Calculated properties

We ran a collision-limit estimate on PBE0-D3(BJ) on the gas-phase reaction [AlH2F]2 → 2 AlH2F (remark: not checked against measurements) and found that its log10 of the upper limit to the high-pressure-limit rate constant (s⁻¹) at 200 °C is -1.0, its log10 of the upper limit to the high-pressure-limit rate constant (s⁻¹) at 300 °C is 2.3 and its log10 of the upper limit to the high-pressure-limit rate constant (s⁻¹) at 400 °C is 4.7. We ran r²SCAN on V_O near the interface of Al₂O₃ with cation-terminated In₀.₅Ga₀.₅As(001) (5.8 Å into the amorphous Al2O3 from interface 2, the lower cation-terminated (001) face of In0.5Ga0.5As against Al2O3, at a site bonded to 3 Al, Fermi level at the VBM of In0.5Ga0.5As, against O2 molecules) (remark: one site in one model; a nearby site is lower; a lower state of another sort isn't counted; not converged with the cell's size; a lower structure may be missing; not checked against measurements) and found that its formation energy (q = +2) is 6.06 eV. When thiophene adsorbed on Si(100)-(2×1), with one H on each dimer atom (adsorbed without dissociation, 0.85/nm²) is calculated with r2SCAN+rVV10 (remark: not checked against measurements), the ΔE_ads (negative means binding) is -0.29 eV. We ran r2SCAN+rVV10//rev-vdW-DF2 on the reaction Ir(MeCp)(chd)* → Ir(chd)* + (MeCp)* on Ir(211) (chd: 1,3-cyclohexadiene) (remark: this method puts whole depositions too far uphill) and found that its reaction energy relative to isolated adsorbed species, without coadsorbate interactions is -1.47 eV. When dissociative electron capture by gaseous Te(NH₂)₂ to form the Te(NH₂)⁻ anion and neutral NH₂ is calculated with B2GP-PLYP-D3(BJ)//ωB97X-D3(BJ) (remark: not checked against measurements), the thermochemical threshold E_th(0 K) is 0.74 eV. We ran HSE06 on r2SCAN geometries on an O vacancy (charge +1; the missing O was bonded to 4 Zn; nearest metals Zn at 1.8 Å, Zn at 2.4 Å, Zn at 2.5 Å, Zn at 2.5 Å and Ga at 3.2 Å) in amorphous GaZnO_x (Ga/Zn = 1/2) (remark: not checked against measurements; a learned potential made the glass; this form is never the stable one in HSE06) and found that its overall ESR hyperfine broadening from In, Ga and H nuclei (standard deviation σ) is 2.1 mT, its standard deviation of the full EPR spectrum due to In, Ga and H hyperfine splittings excluding the largest-contributing nucleus is 1.7 mT and its participation ratio P of the spin distribution (~160-atom cell, whole cell = 1) is 0.043. When substitutional Si on the N site in wurtzite AlN (total magnetic moment 2 μB for q = +3 and 3 μB for q = +2) is calculated with DD-r2SCAN (remark: one charge is never the lowest (negative U); the spin is unsure), the E(3+/2+) - E_VBM is 1.87 eV and the E_CBM - E(3+/2+) is 4.77 eV. We ran binary-encounter-Bethe (BEB) theory on Hartree-Fock orbitals with an ωB97M-V threshold on gaseous GeCl2(NMe3) (name: dichloro(trimethylamine)germanium) (remark: not checked against measurements) and found that its electron-impact total ionization cross section (TICS) at 10 eV is 0.270 Å², its electron-impact total ionization cross section (TICS) at 12 eV is 0.877 Å², its electron-impact total ionization cross section (TICS) at 15 eV is 2.99 Å², its electron-impact total ionization cross section (TICS) at 20 eV is 7.33 Å², its electron-impact total ionization cross section (TICS) at 30 eV is 13.7 Å² and its electron-impact total ionization cross section (TICS) at 50 eV is 18.8 Å². We ran HSE06+rVV10 on r2SCAN+rVV10 geometries on one Mo atom on free-standing monolayer 1H-MoS2 with Nb in place of one Mo (remark: the same calculation in r2SCAN+rVV10 missed its lab check) and found that its saddle-point energy for passing through, measured from the free-atom limit is -0.06 eV and its transition-state energy of through-layer migration, adatom on the pristine layer as reference is 1.15 eV. When the reaction SiH2Cl2* → SiHCl2* + H* on Si-terminated C54-TiSi2(111) precovered with 8.8 Br per nm² (1.36 nm² cell) is calculated with rev-vdW-DF2 (remark: the layer has a lower arrangement that the search missed; the surface itself rearranges; counts from the reactant's rearranged layer; the top may be too high, as its layer is in a higher form than the reactant's; the search may have missed a lower arrangement of the layer; may include a further rebuilding of the surface; the layer is metastable), the Si–H distance in the transition state, breaking bond is 1.90 Å, the abs(ν_imag) at the TS, rigid slab is 755 cm⁻¹, the net Bader charge on the adsorbate in the activated complex is -0.31 e and the ΔE_ZPE‡ for the forward reaction is -0.09 eV. When Al-substituted anatase TiO₂ with 4 Al on the Ti sublattice and 2 vacancies on the O sublattice per 8 f.u. (energetically preferred among sampled configurations, mechanically free, P1 structure, axes a ≤ b of the anatase parent cell) is calculated with PBEsol on r2SCAN+rVV10 geometries (remark: not checked against measurements; the anatase cell is probably only metastable; the anatase cell is partly reconstructed), the average BEC of Ti along a is 4.14 e, the mean Ti BEC along b is 4.43 e, the Born effective charge along c averaged over all Ti ions is 5.38 e, the average BEC of Al along a is 3.37 e, the mean Al BEC along b is 3.04 e and the Born effective charge along c averaged over all Al ions is 3.18 e. When C on Si's site next to a vacancy of Si in β-Si3N4 (P63/m) (charge 0, spin 1, about C1 symmetry) is calculated with HSE (remark: the ground state is unsure), the spin population summed over all C atoms is 0.00 electrons, the spin population summed over all N atoms is 1.96 electrons and the spin population summed over all Si atoms is 0.04 electrons. We ran HSE06//r2SCAN+rVV10 on hydroxylated β-Ga2O3(010), with 5.8 terminal OH and 5.8 bridging OH per nm² (remark: a thin slab's edges, which may be those of its other face) and found that its E_V relative to E_vac is -7.78 eV and its CBM vs. vacuum is -3.10 eV. We ran RPBE on CrB-type CaSi (Cmcm, no. 63) (remark: not checked against measurements) and found that its total Fermi surface area, summed over both spins is 11.2 Å⁻², its mean Fermi velocity v_F is 4.53 ×10⁵ m/s and its N(E_F) is 0.431 states/(eV atom). When the gas-phase reaction MoCl5 + cyclo[OSiH2OSiH2] → Mo(OSiH2OSiH2Cl)Cl4 (second reactant: a molecular model of a siloxane ring of two Si; surface modeled: silica) is calculated with PW6B95-D3(BJ)//ωB97X-D3(BJ) (remark: not checked against measurements), the 298 K activation enthalpy for the doublet channel measured from the separated-reactant asymptote is -43.6 kJ mol⁻¹. We ran ωB97M-V/SMD//B3LYP-D4 on the third transition state in the aqueous cleavage of the Ti-O bond of Ti(OH)2F-OTi(OH)3 (a cluster model of TiO2) by HF2⁻ (3 further explicit waters, etchant at 1 mol/L, a path on which the metal first binds the new group; at this point: Ti-O breaks) and found that its bond order (Wiberg) of the Ti–O linkage to the departing fragment is 0.07, its charge of the central Ti in Knizia's intrinsic atomic orbital scheme is 1.62 e and its partial charge on the leaving oxygen from intrinsic atomic orbital analysis is -0.80 e. We ran r2SCAN+rVV10 on wz-Al₀.₇₅Sc₀.₂₅N with Zr and compensating vacancies on 6.25% and 2.08% of the cation lattice sites, respectively ((0001)-oriented film at +3% biaxial strain, single Al₃₂Sc₁₂Zr₃N₄₈ special quasirandom structure) and found that its Al effective coordination number is 3.9, its average bond distance of Al to its bonded neighbors is 1.924 Å, its Sc effective coordination number is 4.3, its average bond distance of Sc to its bonded neighbors is 2.123 Å, its Zr effective coordination number is 4.6 and its average bond distance of Zr to its bonded neighbors is 2.124 Å. When the gas-phase reaction IrH(PF3)4 → Ir(PF3)4 + H is calculated with PBE0-D3(BJ) (remark: not checked against measurements), the reaction enthalpy for bond cleavage at 298 K is 338.4 kJ mol⁻¹ and the ΔS(298 K, 1 bar) for the reaction is 146 J/(mol K). We ran RPBE//r2SCAN+rVV10 on the reaction O(surface) + F2(g) → 2 F(surface) + 1/2 O2(g) on initially bare MgO(100), after replacing 5.7 O per nm² by 2 F each (1.41 nm² slab cell) (remark: not checked against measurements; a rebuilt layer, which a real surface needn't reach) and found that its mean energy change of the reaction on going from zero to this coverage is -4.99 eV. When the aqueous-phase reaction of the F⁻ ion with the hydrogen-terminated Si10 cage that cleaves the SiH(OH)-Si bond at an edge site representing the (100) surface (3 additional explicit H₂O, etchant at 1 mol L⁻¹, associative reaction path) is calculated with r2SCAN-D4/SMD//B3LYP-D4 (remark: this method missed its lab check; the change with temperature is unreliable), the log10 of the Eyring rate constant per bond (s⁻¹) at 80 °C and 1 M etchant is 4.4. When the gas-phase dissociation SiH2(iPr) → SiH(iPr) + H is calculated with ωB97M-V//ωB97X-D3(BJ) (remark: not checked against measurements), the dissociation energy at 0 K is 2.72 eV. We ran r2SCAN+rVV10 on B-doped zinc-blende Ga₀.₇₅Sc₀.₂₅N (4.17% of cations replaced) (σ = 0, single SQS configuration, Ga₃₄Sc₁₂B₂N₄₈) (remark: not checked against measurements) and found that its relative energy with respect to the wurtzite phase is 43.9 meV per formula unit. When a pair made of H in an interstitial position and substitutional Cl on the C site in 4H-SiC (4H polytype, charge +1, spin 1/2, on the quasi-cubic site of C, about C1 symmetry, nucleus: Si with 3 C at 1.83 Å, 1 Cl at 2.51 Å and 2 Si at 2.61 to 2.62 Å, with the most spin) is calculated with HSE (remark: the isotropic part lacks core polarization), the ²⁹Si a_iso is -134 MHz and the ²⁹Si dipolar hyperfine coupling T (A∥ = a_iso + 2T) is -50.3 MHz. When butanethiol adsorbed on wz-CoO(0001) with 5.7 bridging OH nm⁻², as a model of the native oxide on cobalt (cell footprint 1.40 nm², gas pressure set to 10 Pa) is calculated with transition-state theory on optB88-vdW//r2SCAN+rVV10 (remark: not checked against measurements; includes a rearrangement of the surface; this method nearly closes the oxide's gap), the base-10 logarithm of the equilibrium fractional coverage of the intact adsorbate at 250 °C, without reactions is -1.8. We ran r2SCAN+rVV10 on vacancy-compensated Ba-doped Pca2₁ ZrO₂, Ba on 3.12% of cation sites and vacancies on 1.56% of O sites (epitaxially strained to the (001) plane of the polar phase at 0% biaxial strain, in its own lowest-energy orientation, single Zr₃₁BaO₆₃ SQS) and found that its Ba effective coordination number is 7.0, its average bond distance of Ba to its bonded neighbors is 2.600 Å, its Zr effective coordination number is 6.6, its average bond distance of Zr to its bonded neighbors is 2.144 Å, its O effective coordination number is 3.3 and its average bond distance of O to its bonded neighbors is 2.143 Å. When Mo (Im-3m, no. 229) (relaxed [111] tensile loading at a fixed hydrostatic pressure of −2 GPa, stress and strain measured from equilibrium at that pressure) is calculated with r²SCAN, the stiffness of the softest long-wavelength acoustic mode at a tensile strain of 15% is 63.1 GPa and the stiffness of the softest long-wavelength acoustic mode at a tensile strain of 20% is 44.2 GPa. We ran r2SCAN-D4//ωB97X-D3(BJ) on the gas-phase dissociative ionization e⁻ + SiMe(vinyl) → SiMe⁺ + C2H3 + 2 e⁻ (remark: not checked against measurements) and found that its thermochemical threshold E_th(0 K) is 10.56 eV. When anatase-type TiO₂ with Ti-site co-doping by 1 Sc and 1 V per 16 formula units (most stable of the configurations tested, unstressed, P1 space group) is calculated with GGA-PBEsol (remark: not checked against measurements), the lowest non-acoustic phonon frequency at the gamma point (48-atom cell, LO-TO splitting omitted) is 62 cm⁻¹ and the highest zone-centre optical phonon frequency in the 48-atom cell without LO-TO splitting is 876 cm⁻¹. We ran PBEsol on r2SCAN+rVV10 geometries on perovskite CaTiO₃ with 2 Nb substituting for Ti and 1 Ca vacancy per 8 formula units (stress-free P1 cell, most stable ordering found, pseudocubic frame with a ≤ b ≤ c) (remark: not checked against measurements) and found that its average BEC of Ti along a is 6.90 e, its mean Ti BEC along b is 6.62 e, its Born effective charge along c averaged over all Ti ions is 6.71 e, its average BEC of O along a is -3.09 e, its mean O BEC along b is -3.00 e and its Born effective charge along c averaged over all O ions is -3.02 e. When an O atom (bonded to 2 In and 2 Zn at 1.96 to 2.24 Å) in non-crystalline In–Ga–Zn oxide with [In]:[Ga]:[Zn] = 2:2:1 (quenched sample no. 8, free of defects) is calculated with LAK on r2SCAN geometries (remark: such values missed their lab check; a learned potential made the glass), the ¹⁷O C_Q is 2.66 MHz. We ran GGA-PBEsol on perovskite SrTiO₃ with 1 Bi_Sr and 1 Li_Sr substitutions in 8 formula units (zero-stress geometry in P4mm, lowest-energy atomic arrangement found, axes chosen so that a_pc ≤ b_pc ≤ c_pc) (remark: the same calculation in r2SCAN+rVV10 missed its lab check; the cell is polar, so this may be a frozen ferroelectric's response; omits the quantum motion that keeps real SrTiO3 non-polar) and found that its ω_soft (E ∥ a) is 115 cm⁻¹, its frequency of the soft mode polarized along b is 115 cm⁻¹, its soft phonon frequency for polarization along c is 73 cm⁻¹, its a-axis soft-mode contribution normalized to the a-axis ionic dielectric constant is 0.10, its relative weight of the soft mode in the phonon part of the permittivity (E ∥ b) is 0.10 and its Δε_soft/ε_ion along c is 0.12. When gaseous ZnCpMe (name: (cyclopentadienyl)(methyl)zinc) is calculated with binary-encounter-Bethe (BEB) theory on Hartree-Fock orbitals with an ωB97M-V threshold (remark: not checked against measurements), the electron-impact total ionization cross section (TICS) at 70 eV is 16.3 Å², the electron-impact total ionization cross section (TICS) at 100 eV is 16.0 Å², the electron-impact total ionization cross section (TICS) at 200 eV is 13.0 Å², the electron-impact total ionization cross section (TICS) at 500 eV is 7.93 Å² and the electron-impact total ionization cross section (TICS) at 1000 eV is 4.93 Å².